Calculated properties

Calculations on MgS₂TeZn₂ (P3m1) (at the lattice parameters of CdZn₂S₂Te) with DFT (r2SCAN) yield an average nearest-neighbor distance of 2.456 Å and a ⟨d⟩ from the Mg site to its 4 NNs of 2.493 Å. Calculations on SbS (P-3m1) (+1.5% shear strain between [11-20] and [0001]) with r2SCAN+D3(BJ) yield an average nearest-neighbor distance of 2.730 Å, a shortest center-to-vertex distance in the Sb coordination polyhedron of 2.663 Å and a largest Sb–ligand distance in the first coordination shell of 2.901 Å. Calculations on As₂Ga₇P₃Sb₂ (R3m) (applied [112̄0]–[0001] shear of +1.2%) with DFT (r2SCAN) yield an average nearest-neighbor distance of 2.432 Å, a shortest center-to-vertex distance in the As coordination polyhedron of 2.453 Å and a largest As–ligand distance in the first coordination shell of 2.471 Å. With DFT (r2SCAN), we obtain for Ge₂Y (P6/mmm) (at the lattice parameters of YSi₂) an average nearest-neighbor distance of 2.596 Å and a ⟨d⟩ from the Ge site to its 3 NNs of 2.351 Å. With HSE06+D3, we obtain for ordered Hf₀.₅Zr₀.₅S₂ (P2/m) (-3% strain along the [010] axis, no transverse cell relaxation) an average nearest-neighbor distance of 2.525 Å, a shortest center-to-vertex distance in the Zr coordination polyhedron of 2.534 Å and a largest Zr–ligand distance in the first coordination shell of 2.559 Å. With DFT (r2SCAN), we obtain for magnesium dicarbide (MgC₂) (P4₂/mnm) (+1.6% biaxial strain in (110), no Poisson relaxation) an average nearest-neighbor distance of 1.559 Å, a shortest center-to-vertex distance in the C coordination polyhedron of 1.246 Å and a largest C–ligand distance in the first coordination shell of 1.249 Å. With DFT (r2SCAN), we obtain for Al₂AsGa₂N₃ (Cmm2) (at the lattice parameters of Ga₂Al₂N₃P) an average nearest-neighbor distance of 1.990 Å and a ⟨d⟩ from the As site to its 4 NNs of 2.243 Å. With DFT-PBEsol, we obtain for CsF₆GaSn (P1) (-3.6% strain along the [001] axis, no transverse cell relaxation) (remark: doubtful) an average nearest-neighbor distance of 2.052 Å and a shortest center-to-vertex distance in the F coordination polyhedron of 1.845 Å. Calculations on ordered In₀.₂₅Ga₀.₇₅P₀.₇₅Sb₀.₂₅ (Pm) (applied [010]–[100] shear of +4.5%) with hybrid DFT (HSE06) yield an average nearest-neighbor distance of 2.426 Å, a shortest center-to-vertex distance in the Ga coordination polyhedron of 2.355 Å and a largest Ga–ligand distance in the first coordination shell of 2.590 Å. Calculations on ordered Cs₀.₂K₀.₄Rb₀.₄F (C2/m) (-3% strain along the [001] axis, no transverse cell relaxation) with DFT (r2SCAN) yield an average nearest-neighbor distance of 2.694 Å, a shortest center-to-vertex distance in the K coordination polyhedron of 2.629 Å and a largest K–ligand distance in the first coordination shell of 2.770 Å. With hybrid DFT (HSE06), we obtain for magnesium metaniobate (MgNb₂O₆) (Amm2) (at the lattice parameters of MgV₂O₆) an average nearest-neighbor distance of 1.832 Å and an average first-shell bond length around the Nb site of 1.862 Å. Calculations on Ge3C (R-3m) (+2.4% biaxial strain in the (0001) plane, other dimensions held) with DFT (r2SCAN) yield an average nearest-neighbor distance of 2.149 Å, a shortest center-to-vertex distance in the C coordination polyhedron of 2.000 Å and a largest C–ligand distance in the first coordination shell of 2.233 Å. Calculations on As₂Cs₂K₂Zn (R3̄m) (at the lattice parameters of Cs₂K₂ZnSb₂) with hybrid DFT (HSE06) yield an average nearest-neighbor distance of 3.112 Å and an average first-shell bond length around the As site of 2.357 Å. With DFT (r2SCAN), we obtain for Zr2Se (P-3m1) (on the lattice of Zr2S) an average nearest-neighbor distance of 2.652 Å and a ⟨d⟩ from the Se site to its 6 NNs of 2.652 Å. With DFT (r2SCAN), we obtain for Al₃LiTi₂ (Cmmm) (at the lattice parameters of Ti₂ZnAl₃) an average nearest-neighbor distance of 2.743 Å and a ⟨d⟩ from the Li site to its 12 NNs of 2.797 Å. With DFT (r2SCAN), we obtain for zinc-blende cadmium monosulfide (+2.4% strain along the [111] axis, no transverse cell relaxation) an average nearest-neighbor distance of 2.564 Å, a shortest center-to-vertex distance in the S coordination polyhedron of 2.564 Å and a largest S–ligand distance in the first coordination shell of 2.573 Å. Calculations on AcN₄PZn₂ (I4̄2m) (+2.25% biaxial strain in (100), no Poisson relaxation) with DFT (r2SCAN) yield an average nearest-neighbor distance of 1.903 Å, a shortest center-to-vertex distance in the Ac coordination polyhedron of 2.610 Å and a largest Ac–ligand distance in the first coordination shell of 2.610 Å. Calculations on Mo₂Si₄TaTi (Pmm2) (+3% strain along the [010] axis, no transverse cell relaxation) with DFT (r2SCAN) yield an average nearest-neighbor distance of 2.627 Å, a shortest center-to-vertex distance in the Si coordination polyhedron of 2.589 Å and a largest Si–ligand distance in the first coordination shell of 3.114 Å. With DFT (r2SCAN), we obtain for CaCuSi₃ (I4mm) (at the lattice parameters of CaPtSi₃) an average nearest-neighbor distance of 2.561 Å and a ⟨d⟩ from the Cu site to its 5 NNs of 2.414 Å. Calculations on stannite-type AZTS (+1% biaxial strain in (110), no Poisson relaxation) with hybrid DFT (HSE06) yield an average nearest-neighbor distance of 2.441 Å, a shortest center-to-vertex distance in the Ag coordination polyhedron of 2.585 Å and a largest Ag–ligand distance in the first coordination shell of 2.589 Å. Calculations on V2MoCr (Fm-3m) (+1.5% uniaxial strain along [110], other dimensions held) with DFT (r2SCAN) yield an average nearest-neighbor distance of 2.580 Å, a shortest center-to-vertex distance in the V coordination polyhedron of 2.579 Å and a largest V–ligand distance in the first coordination shell of 2.610 Å. With DFT (r2SCAN), we obtain for B11 TiAg (P4/nmm) (+2.4% shear strain between [100] and [001]) an average nearest-neighbor distance of 2.830 Å, a shortest center-to-vertex distance in the Ag coordination polyhedron of 2.884 Å and a largest Ag–ligand distance in the first coordination shell of 2.956 Å. With DFT (r2SCAN), we obtain for Cd₃Hg₃Se₅Te (P3m1) (-1.5% biaxial strain in (101̄0), no Poisson relaxation) an average nearest-neighbor distance of 2.651 Å, a shortest center-to-vertex distance in the Se coordination polyhedron of 2.623 Å and a largest Se–ligand distance in the first coordination shell of 2.663 Å. Calculations on PdSbSr (P6̄m2) (+3% strain along the [11̄00] axis, no transverse cell relaxation) with DFT (r2SCAN) yield an average nearest-neighbor distance of 2.934 Å, a shortest center-to-vertex distance in the Sb coordination polyhedron of 2.669 Å and a largest Sb–ligand distance in the first coordination shell of 2.686 Å.